Calculations on a neutral O-site vacancy (V_O) (site 4 of 6) in MgZn5O6 (P3m1) (36 atoms per supercell, pure elements as reference) with MACE-MPA-0+D3(BJ) (machine-learned potential) yield an energy of formation of 4.24 eV. With DFT-LDA, we obtain for a neutral Al-on-Ga antisite in Ga2AlAs3 (Cm) (30-atom cell, from the pure elements) (remark: doubtful: it includes the strain energy of another functional's geometry) an energy of formation of -0.30 eV. Calculations on a neutral Se-site vacancy (V_Se) in HfSSe (P3m1) (27 atoms per supercell, pure elements as reference) with PBE+D3(BJ) yield an energy of formation of 3.44 eV. Calculations on a neutral O-site vacancy (V_O) (next to 1 Sn) in potassium stannate (Pnma) (24 atoms per supercell, pure elements as reference) with DFT-LDA yield an energy of formation of 3.03 eV.